{"compound": "LaCe2O4I", "space_group": "P4/mmm", "method": "r²SCAN+U", "m(Ce) [Bohr magnetons]": 0.92}
{"compound": "TlCuMnTe2Se", "space_group": "P2_1/m", "method": "r²SCAN+rVV10", "m(Cu) [Bohr magnetons]": -0.05, "m(Mn) [Bohr magnetons]": 3.74, "m(Se) [Bohr magnetons]": -0.13}
{"compound": "Ag2GaSnSe4", "space_group": "I-4", "method": "r²SCAN+rVV10", "m(Sn) [Bohr magnetons]": 0.06, "m(Se) [Bohr magnetons]": 0.05}
{"compound": "CsMgPdCl6", "space_group": "C2", "method": "r²SCAN+rVV10", "m(Pd) [Bohr magnetons]": 0.54}
{"compound": "NaZnCrF6", "space_group": "P-31c", "method": "r²SCAN+U", "m(Cr) [Bohr magnetons]": 2.42}
{"compound": "Y3Fe6Al2", "space_group": "Im-3m", "method": "DFT (r2SCAN)", "m(Y) [Bohr magnetons]": -0.17, "m(Fe) [Bohr magnetons]": 2.57, "m(Al) [Bohr magnetons]": -0.12}
{"compound": "Mn2UPuO8", "space_group": "Cmmm", "method": "r²SCAN+U", "m(Mn) [Bohr magnetons]": 3.72, "m(U) [Bohr magnetons]": 0.22, "m(Pu) [Bohr magnetons]": 2.84}
{"compound": "Ba3CaMg", "space_group": "Pm-3m", "method": "DFT (r2SCAN)", "m(Ca) [Bohr magnetons]": 0.09, "m(Mg) [Bohr magnetons]": -0.15}